First-principles data

## CH3Cl(ads) → CH3(ads) + Cl(ads) on the Mo(321) surface
RPBE//rev-vdW-DF2 results
activation barrier from the adsorbed reactant: 0.27 eV
energy of the transition state relative to the gas-phase reactant: 0.01 eV

## reaction Ti(CH3NCH2)(N(CH3)2)3* → Ti(N(CH3)2)3* + CH3NCH2* on Si-terminated C49-TiSi2(021) (axes a < c < b)
RPBE//rev-vdW-DF2 results
remark: the saddle has no imaginary mode on a rigid slab; the barrier may be too low, as DFT didn't follow the whole path
activation barrier from the adsorbed reactant: 1.37 eV

## C2H4(ads) → CH2CH(ads) + H(ads) on Rh(111) at a CH precoverage of 4.0 nm⁻², simulation cell of 1.01 nm² in the surface plane
r²SCAN+rVV10//rev-vdW-DF2 results
remark: the same calculation in rev-vdW-DF2 missed its lab check on clean surfaces' barriers; the slab's lower magnetic state isn't used
activation barrier from the adsorbed reactant: 0.33 eV
reverse activation barrier from the separately adsorbed products: 0.47 eV
energy of the transition state less that on the clean surface, both relative to the gas: 0.10 eV

## the reaction Ru(Me-amd)2(CO)2* → Ru(Me-amd)(CO)2* + Me-amd* on Ru(0001) precovered with 5.0 H per nm², 1.59 nm² cell, Me-amd: N,N'-dimethylacetamidinate
RPBE//rev-vdW-DF2 results
remark: the search may have missed a lower arrangement of the layer; DFT didn't follow the whole path
activation barrier from the adsorbed reactant: 0.12 eV
energy of the transition state relative to the gas-phase reactant: 0.03 eV

## fragmentation of surface-bound Mo(H2O)N into surface-bound MoN and H2O on the (001) face of beta-Mo2N terminated by molybdenum and nitrogen
r²SCAN+rVV10//rev-vdW-DF2 results
remark: the same calculation in rev-vdW-DF2 missed its lab check
activation barrier from the adsorbed reactant: 0.66 eV

## CH2CCH* → CHCCH* + H* on the Si-terminated (10-11) surface of hexagonal MoSi2
RPBE//rev-vdW-DF2 results
activation barrier from the adsorbed reactant: 0.69 eV

## reaction CH3C(CH2)CH2* → tmm* + H* on Al-terminated RuAl(100), tmm: trimethylenemethane
rev-vdW-DF2 results
remark: this method missed its lab check
activation barrier from the adsorbed reactant: 0.94 eV

## the reaction AlH(CH2CHCH2)* → Al(CH2CHCH2)* + H* on Al/Ni-terminated NiAl(110)
r²SCAN+rVV10//rev-vdW-DF2 results
remark: the same calculation in rev-vdW-DF2 missed its lab check
activation barrier from the adsorbed reactant: 0.10 eV

## the reaction CH2CC* → CHCC* + H* on Cu(111)
RPBE//rev-vdW-DF2 results
activation barrier from the adsorbed reactant: 1.54 eV

## reaction Ta(N(CH3)2)(NH3)* → Ta(N(CH3)2)(NH2)* + H* on N-terminated ε-TaN(10-11)
rev-vdW-DF2 results
remark: this method missed its lab check
activation barrier from the adsorbed reactant: 0.73 eV

## the reaction CHC* → C2* + H* on Si-terminated PtSi(011) (axes b < a < c)
optB88-vdW//rev-vdW-DF2 results
remark: the same calculation in rev-vdW-DF2 missed its lab check
activation barrier from the adsorbed reactant: 2.06 eV

## reaction CH3CHC* → CH2CHC* + H* on Si-terminated ZrSi2(021) (axes c < a < b)
optB88-vdW//rev-vdW-DF2 results
remark: the same calculation in rev-vdW-DF2 missed its lab check
activation barrier from the adsorbed reactant: 1.10 eV

## SiCH3(ads) → CH3(ads) + Si(ads) on the Ir(111) surface
rev-vdW-DF2 results
remark: this method missed its lab check
activation barrier from the adsorbed reactant: 1.47 eV

## reaction TiCpNCl* → TiCpN* + Cl* on N/Ti-terminated TiN(100)
r²SCAN+rVV10//rev-vdW-DF2 results
remark: the same calculation in rev-vdW-DF2 missed its lab check
activation barrier from the adsorbed reactant: 1.23 eV

## decomposition CH3N* → CH3* + N* over Al-terminated γ-TiAl(110)
rev-vdW-DF2 results
remark: this method missed its lab check
activation barrier from the adsorbed reactant: 1.09 eV

## the reaction CH3CH(C)NCHCNC* → CH3CH(C)NCHC* + CN* on Ni(111)
RPBE//rev-vdW-DF2 results
activation barrier from the adsorbed reactant: 0.57 eV

## the reaction SiH3Cl* → SiH2Cl* + H* on Si-terminated CoSi2(111)
rev-vdW-DF2 results
remark: this method missed its lab check; DFT didn't follow the whole path
activation barrier from the adsorbed reactant: 0.33 eV
energy of the transition state relative to the gas-phase reactant: 0.04 eV

## decomposition of adsorbed Al(Me-amd)I to adsorbed Al(Me-amd) and adsorbed I on Al3Sc(111) terminated by both Al and Sc, Me-amd: N,N'-dimethylacetamidinate
r²SCAN+rVV10//rev-vdW-DF2 results
remark: the same calculation in rev-vdW-DF2 missed its lab check
activation barrier from the adsorbed reactant: 0.14 eV

## the reaction CHC* → CH* + C* on W(110)
optB88-vdW//rev-vdW-DF2 results
remark: the same calculation in rev-vdW-DF2 missed its lab check
activation barrier from the adsorbed reactant: 1.34 eV

## reaction CH3NC(CH3)N* → CH3CNCH3* + N* on Ru/Si-terminated CsCl-type RuSi(110)
optB88-vdW//rev-vdW-DF2 results
remark: the same calculation in rev-vdW-DF2 missed its lab check
activation barrier from the adsorbed reactant: 0.45 eV

## Nb(CO)3* → Nb(CO)2* + CO* on Si-terminated NbSi2(10-12)
r²SCAN+rVV10//rev-vdW-DF2 results
remark: the same calculation in rev-vdW-DF2 missed its lab check
activation barrier from the adsorbed reactant: 0.31 eV

## CH3N* dissociation to CH3* + N* on the NiSi(111) surface exposing both Ni and Si
rev-vdW-DF2 results
remark: this method missed its lab check
activation barrier from the adsorbed reactant: 2.15 eV

## surface decomposition of CH3NH* to CH2NH* + H* on the Si termination of Mo5Si3(110)
r²SCAN+rVV10//rev-vdW-DF2 results
remark: the same calculation in rev-vdW-DF2 missed its lab check
activation barrier from the adsorbed reactant: 1.86 eV

## dissociation of adsorbed WCl5 into WCl4* and Cl* on Si-terminated t-WSi2(112) (tetragonal)
rev-vdW-DF2 results
remark: this method missed its lab check; a reactant or product has no intact minimum; further bonds break past the saddle
activation barrier from the adsorbed reactant: 0.10 eV
energy of the transition state relative to the gas-phase reactant: -2.80 eV